Simulation summary

* AlRe$_{2}$V$_{2}$W (Pm, monoclinic), 2/2 superlattice: HISS+SOC calculated E$_{g}$ 0.00 eV
* SrO$_{4}$ (strontium superoxide) (P2/m, monoclinic): DFT (LDA) N(E) within ~0.4 eV of E$_{F}$ 1.022 states/eV per atom
* C$_{2}$NbSi (Pmc2$_{1}$, orthorhombic): DFT-r2SCAN V/N 11.8 Å3/atom
* Ca2Mn2SbAsH2 (P4mm), 1 + 1 superlattice: DFT-r2SCAN (remark: not the ground state) net magnetic moment μ 0.77 Bohr magnetons per atom
* FeGe$_{3}$La (I4mm, tetragonal): HSE12s calculated E$_{g}$ 0.00 eV
* HgCu2SbSe4 (I-42m): DFT-PBEsol V/N 24.8 Å3/atom
* B2 AlPd: DFT-HSE06 E$_{form}$ -1.05 eV per atom; vs experimental value: AlPd (phase not stated): formation enthalpy = -185 kJ/mol
* AsIr$_{2}$LaSi (I4mm, tetragonal): r²SCAN+rVV10 E$_{form}$ -0.98 eV per atom
* TiVB2 (Pmc21), 2 + 2 superlattice: PET-MAD-S 1.6 (machine-learned potential) E$_{form}$ -0.91 eV per atom
* ordered TaMo$_{0.5}$W$_{0.5}$N (P2$_{1}$/m, monoclinic), 2/2 superlattice: PET-OMat-S (machine-learned potential) Hill-averaged shear modulus G$_{H}$ 158.6 GPa, polycrystalline Young's modulus (Hill) 406.3 GPa, ν$_{H}$ 0.281, longitudinal sound speed in the polycrystalline material 5.947 km s⁻¹, aggregate shear-wave velocity V$_{S}$ 3.284 km s⁻¹, θ$_{D}$^el 468.2 K
* ordered BaAl$_{0.5}$Ga$_{0.5}$SnH (P3m1, trigonal), 1/1 superlattice: DFT-PBEsol E$_{form}$ -0.55 eV per atom
* IrPt$_{5}$W$_{2}$ (Amm2, orthorhombic): PET-OMat-S (machine-learned potential) Hill-averaged shear modulus G$_{H}$ 98.82 GPa, polycrystalline Young's modulus (Hill) 265.0 GPa, frequency of the highest optical mode at Γ in the computed cell 175.7 cm-1, ν$_{H}$ 0.341, longitudinal sound speed in the polycrystalline material 4.456 km s⁻¹, aggregate shear-wave velocity V$_{S}$ 2.189 km s⁻¹